Simulation summary

## 4H-SiC, Y dopant on a Si site, in its lowest form at each charge
r2SCAN meta-GGA results
remark: the spin is unsure; one charge would lose its carrier to a band; not checked against measurements
donor level (0/+1) above E$_v$: -0.04 eV
pressure coefficient of ε(+1/0) − E$_V$: 2 meV/GPa
pressure derivative of the (+1/0) level depth below the conduction-band minimum: 0 meV/GPa

## bixbyite Y$_2$O$_3$, La dopant on an Y site, on the 8a site with 6 O neighbours at a mean 2.28 Å
r2SCAN with HSE06 band edges results
remark: less sure for a partly filled d or f shell; the carriers may be the host's own; a charge may not be stable; the host's gap may be too narrow
acceptor level (-1/0) above E$_v$: 5.29 eV
acceptor level (-1/0) below E$_c$: 0.36 eV

## substitutional defect Pt_Se in an unsupported 2H-MoSe$_2$ sheet one monolayer thick
HSE06 hybrid DFT results
remark: depends on the cell's size; such values missed their lab check
donor level (0/+1) above E$_v$: -0.21 eV
donor level (0/+1) below E$_c$: 2.19 eV
position of the +1/0 defect transition level relative to E$_{vac}$: -5.94 eV

## WO$_3$ (space group P2$_1$/c, #14), C dopant on a W site
r2SCAN with HSE06 band edges results
remark: the host's gap is unsure; the carriers probably lie mostly on the host's atoms
transition level (-2/+2) above E$_v$: 1.69 eV
transition level (-2/+2) below E$_c$: 1.42 eV

## Si_Se in free-standing monolayer 1T-PtSe$_2$
r2SCAN+rVV10 results
remark: such values missed their lab check
donor level (0/+1) above E$_v$: -0.10 eV
donor level (0/+1) below E$_c$: 1.67 eV
position of the +1/0 defect transition level relative to E$_{vac}$: -6.05 eV
acceptor level (-1/0) above E$_v$: 1.49 eV
acceptor level (-1/0) below E$_c$: 0.08 eV
position of the 0/-1 defect transition level relative to E$_{vac}$: -4.46 eV

## Ge on S's site in free-standing monolayer 1T-HfS2
dielectric-dependent range-separated hybrid r2SCAN results
remark: a shallow level, mostly set by the cell's size; depends on the cell's size; such values missed their lab check
double donor level (+1/+2) above E$_v$: 2.01 eV
double donor level (+1/+2) below E$_c$: 1.05 eV
position of the +2/+1 defect transition level relative to E$_{vac}$: -5.49 eV

## C on S's site beside C on S's site in the same plane in free-standing monolayer 2H-MoS2
dielectric-dependent range-separated hybrid r2SCAN results
remark: such values missed their lab check
double acceptor level (-2/-1) above E$_v$: 2.81 eV
double acceptor level (-2/-1) below E$_c$: -0.05 eV
position of the -1/-2 defect transition level relative to E$_{vac}$: -3.85 eV

## InGaZnO$_4$ (space group P2/m, #10), N in an interstitial position, with its cations ordered, net spin 0 μB at charge +5 and 1 μB at charge +4
DD-r2SCAN results
remark: one charge is never the lowest (negative U); an unsure charge correction
transition level (+4/+5) above E$_v$: 0.70 eV
transition level (+4/+5) below E$_c$: 3.38 eV

## 2H-WSe$_2$, Ag in an interstitial position
HSE06 hybrid DFT results
remark: a lower state may be missing; a less sure level; may be too deep; less sure for a partly filled d or f shell; this method missed its lab check
donor level (0/+1) above E$_v$: 1.35 eV
donor level (0/+1) below E$_c$: 0.16 eV

## Ge, substitutional La dopant
DD-RSH-CAM results
remark: an unsure finite-size correction; spin-orbit coupling matters here, and is left out; less sure for a partly filled d or f shell; this method missed its lab check
transition level (-1/+1) above E$_v$: 0.36 eV
transition level (-1/+1) below E$_c$: 0.35 eV

## tetragonal MgF$_2$, P dopant on a Mg site
r2SCAN with HSE06 band edges results
remark: an unsure finite-size correction; the host's gap may be too narrow
transition level (+1/+3) above E$_v$: 3.46 eV
transition level (+1/+3) below E$_c$: 6.00 eV
triple acceptor level (-3/-2) above E$_v$: 8.61 eV
triple acceptor level (-3/-2) below E$_c$: 0.86 eV

## HfZrO4 (space group P21), interstitial F, an ordered alloy
r2SCAN with HSE06 band edges results
remark: a lower state may be missing; the guest may have taken a host atom's site; the carriers may be the host's own; a charge may not be stable; the host's gap may be too narrow; the carriers probably lie mostly on the host's atoms
double donor level (+1/+2) above E$_v$: 0.60 eV
double donor level (+1/+2) below E$_c$: 5.11 eV